{"compound": "orthorhombic SrTeS3", "space_group": "Pna2_1", "method": "r2SCAN+rVV10", "rms displacement along one axis at 0 K (Sr) [Å]": 0.051, "rms displacement along one axis at 0 K (Te) [Å]": 0.040, "rms displacement along one axis at 0 K (S) [Å]": 0.061}
{"compound": "monoclinic Mg2ZnTe3", "space_group": "Cc", "method": "r2SCAN+rVV10", "rms displacement along one axis at 0 K (Mg) [Å]": 0.063, "rms displacement along one axis at 0 K (Zn) [Å]": 0.051, "rms displacement along one axis at 0 K (Te) [Å]": 0.043}
{"compound": "rhombohedral ZnMn2SnO6", "space_group": "R3", "method": "r2SCAN+U", "rms displacement along one axis at 0 K (Zn) [Å]": 0.043, "rms displacement along one axis at 0 K (Mn) [Å]": 0.038, "rms displacement along one axis at 0 K (Sn) [Å]": 0.031, "rms displacement along one axis at 0 K (O) [Å]": 0.054}
{"compound": "orthorhombic Ba2LaInS5", "space_group": "Cmc2_1", "method": "r2SCAN+rVV10", "rms displacement along one axis at 0 K (Ba) [Å]": 0.040, "rms displacement along one axis at 0 K (La) [Å]": 0.037, "rms displacement along one axis at 0 K (In) [Å]": 0.045, "rms displacement along one axis at 0 K (S) [Å]": 0.055}
{"compound": "rhombohedral ordered Hg0.5Zn0.5Se0.5S0.5", "space_group": "R3m", "method": "r2SCAN+rVV10", "rms displacement along one axis at 0 K (Hg) [Å]": 0.048, "rms displacement along one axis at 0 K (Zn) [Å]": 0.050, "rms displacement along one axis at 0 K (Se) [Å]": 0.044, "rms displacement along one axis at 0 K (S) [Å]": 0.054}
{"compound": "monoclinic Ag2CdSiTe3Se", "space_group": "Cm", "method": "r2SCAN+rVV10", "rms displacement along one axis at 0 K (Ag) [Å]": 0.056, "rms displacement along one axis at 0 K (Cd) [Å]": 0.050, "rms displacement along one axis at 0 K (Si) [Å]": 0.051, "rms displacement along one axis at 0 K (Te) [Å]": 0.044, "rms displacement along one axis at 0 K (Se) [Å]": 0.047}
{"compound": "rhombohedral SrBi2Al2O7", "space_group": "R32", "method": "r2SCAN", "rms displacement along one axis at 0 K (Sr) [Å]": 0.042, "rms displacement along one axis at 0 K (Bi) [Å]": 0.034, "rms displacement along one axis at 0 K (Al) [Å]": 0.046, "rms displacement along one axis at 0 K (O) [Å]": 0.064}
{"compound": "monoclinic BaSnS2", "space_group": "Pm", "method": "r2SCAN+rVV10", "rms displacement along one axis at 0 K (Ba) [Å]": 0.040, "rms displacement along one axis at 0 K (Sn) [Å]": 0.043, "rms displacement along one axis at 0 K (S) [Å]": 0.057}
{"compound": "monoclinic Ca2MoO5", "space_group": "C2", "method": "r2SCAN", "rms displacement along one axis at 0 K (Ca) [Å]": 0.048, "rms displacement along one axis at 0 K (Mo) [Å]": 0.035, "rms displacement along one axis at 0 K (O) [Å]": 0.061}
{"compound": "monoclinic MoOF3", "space_group": "Cm", "method": "r2SCAN+U+rVV10", "rms displacement along one axis at 0 K (Mo) [Å]": 0.033, "rms displacement along one axis at 0 K (O) [Å]": 0.058, "rms displacement along one axis at 0 K (F) [Å]": 0.066}
{"compound": "monoclinic KVO2(SeO4)·3H2O", "space_group": "P2_1", "method": "r2SCAN", "rms displacement along one axis at 0 K (K) [Å]": 0.068, "rms displacement along one axis at 0 K (V) [Å]": 0.045, "rms displacement along one axis at 0 K (H) [Å]": 0.144, "rms displacement along one axis at 0 K (Se) [Å]": 0.040, "rms displacement along one axis at 0 K (O) [Å]": 0.070}
{"compound": "monoclinic PtP2S6", "space_group": "C2", "method": "r2SCAN+rVV10", "rms displacement along one axis at 0 K (Pt) [Å]": 0.031, "rms displacement along one axis at 0 K (P) [Å]": 0.045, "rms displacement along one axis at 0 K (S) [Å]": 0.053}
{"compound": "tetragonal ordered Mg0.8Cd0.2S", "space_group": "I-4m2", "method": "r2SCAN", "rms displacement along one axis at 0 K (Mg) [Å]": 0.060, "rms displacement along one axis at 0 K (Cd) [Å]": 0.046, "rms displacement along one axis at 0 K (S) [Å]": 0.054}
{"compound": "monoclinic MnInVF6", "space_group": "C2", "method": "r2SCAN+U", "rms displacement along one axis at 0 K (Mn) [Å]": 0.052, "rms displacement along one axis at 0 K (In) [Å]": 0.057, "rms displacement along one axis at 0 K (V) [Å]": 0.048, "rms displacement along one axis at 0 K (F) [Å]": 0.075}
{"compound": "orthorhombic BaAg2SiS4", "space_group": "I222", "method": "r2SCAN", "rms displacement along one axis at 0 K (Ag) [Å]": 0.056, "rms displacement along one axis at 0 K (Ba) [Å]": 0.042, "rms displacement along one axis at 0 K (Si) [Å]": 0.049, "rms displacement along one axis at 0 K (S) [Å]": 0.055}
{"compound": "orthorhombic CuGaTeS", "space_group": "I2_12_12_1", "method": "r2SCAN", "rms displacement along one axis at 0 K (Cu) [Å]": 0.053, "rms displacement along one axis at 0 K (Ga) [Å]": 0.044, "rms displacement along one axis at 0 K (Te) [Å]": 0.038, "rms displacement along one axis at 0 K (S) [Å]": 0.051}
{"compound": "rhombohedral ordered CdTe0.2S0.8", "space_group": "R3m", "method": "r2SCAN+rVV10", "rms displacement along one axis at 0 K (Cd) [Å]": 0.048, "rms displacement along one axis at 0 K (Te) [Å]": 0.045, "rms displacement along one axis at 0 K (S) [Å]": 0.054}
{"compound": "Ag2Al2Se3S", "space_group": "C2", "method": "r2SCAN", "rms displacement along one axis at 0 K (Ag) [Å]": 0.055, "rms displacement along one axis at 0 K (Al) [Å]": 0.053, "rms displacement along one axis at 0 K (Se) [Å]": 0.045, "rms displacement along one axis at 0 K (S) [Å]": 0.054}
{"compound": "Sc6Al2N", "space_group": "Fm-3m", "method": "r2SCAN", "rms displacement along one axis at 0 K (Sc) [Å]": 0.047, "rms displacement along one axis at 0 K (Al) [Å]": 0.054, "rms displacement along one axis at 0 K (N) [Å]": 0.057}
{"compound": "MgCoPdO4", "space_group": "Imma", "method": "r2SCAN+U", "rms displacement along one axis at 0 K (Mg) [Å]": 0.050, "rms displacement along one axis at 0 K (Co) [Å]": 0.040, "rms displacement along one axis at 0 K (Pd) [Å]": 0.029, "rms displacement along one axis at 0 K (O) [Å]": 0.053}
{"compound": "orthorhombic SrAg2GeS4", "space_group": "I222", "method": "r2SCAN", "rms displacement along one axis at 0 K (Ag) [Å]": 0.053, "rms displacement along one axis at 0 K (Sr) [Å]": 0.051, "rms displacement along one axis at 0 K (Ge) [Å]": 0.042, "rms displacement along one axis at 0 K (S) [Å]": 0.056}
{"compound": "monoclinic Zn4MnSe5", "space_group": "Cm", "method": "r2SCAN", "rms displacement along one axis at 0 K (Zn) [Å]": 0.049, "rms displacement along one axis at 0 K (Mn) [Å]": 0.051, "rms displacement along one axis at 0 K (Se) [Å]": 0.043}
{"compound": "triclinic Cd2FeGeO4", "space_group": "P1", "method": "r2SCAN+U", "rms displacement along one axis at 0 K (Cd) [Å]": 0.044, "rms displacement along one axis at 0 K (Fe) [Å]": 0.047, "rms displacement along one axis at 0 K (Ge) [Å]": 0.037, "rms displacement along one axis at 0 K (O) [Å]": 0.062}
{"compound": "triclinic AgTa2F12", "space_group": "P-1", "method": "r2SCAN+rVV10", "rms displacement along one axis at 0 K (Ag) [Å]": 0.042, "rms displacement along one axis at 0 K (Ta) [Å]": 0.037, "rms displacement along one axis at 0 K (F) [Å]": 0.071}